Crystal  Space group  System  Functional  Remark  Result
Sc3Se  Pnma  neutral Se vacancy, 32-atom cell  SCAN+rVV10  -  density of states within about 0.4 eV of the Fermi level 1.042 states/eV per atom
PtCu2 (10-10)  P-3m1, No. 164  4.6 Å film  HSE06  doubtful: it includes the strain energy of another functional's geometry  surface energy 1.8 J/m²
Pd5Te (010)  C2/m, No. 12  4.0 Å film  HSEsol  doubtful: it includes the strain energy of another functional's geometry  surface energy 1.5 J/m²
IrRh8 (001)  I4/mmm, No. 139  7.6 Å film  r2SCAN+D3(BJ)+SOC  -  work function 5.1 eV
NaGeP  R3m, No. 160  neutral vacant phosphorus site, 48-atom cell, from the pure elements  PET-OMat-S (machine-learned potential)  -  defect formation energy 2.1 eV
Sc2S  P63mc, No. 186  selenium substituting for sulfur, 1 in 8  r2SCAN+D3(BJ)-ATM  -  substitution energy 0.9 eV
ordered Hg0.5Zn0.5Se  -  (100)-oriented film, about 11 Å thick ({10-10} on the underlying hexagonal axes), with Te for the outermost Se  PBEsol+D3(BJ)  -  ionization potential 4.8 eV
Mn3Zn2Ga2 (100)  C2/m, No. 12  13.4 Å film  LDA  doubtful: it includes the strain energy of another functional's geometry  surface energy 1.6 J/m²
Y6ZnTe2  P-62m, No. 189  sulfur substituting for tellurium, 1 in 6  PBEsol  -  substitution energy -0.1 eV
ordered HfTe0.5Se3.5  Pm, No. 6  -  r2SCAN  -  bulk modulus 42 GPa
V6IrGe  Pm-3  -  PBEsol  -  density of states within about 0.4 eV of the Fermi level 1.032 states/eV per atom
NiAs-type TiS  -  zirconium substituting for titanium, 1 in 18  r2SCAN+SOC  -  density of states within about 0.4 eV of the Fermi level 0.608 states/eV per atom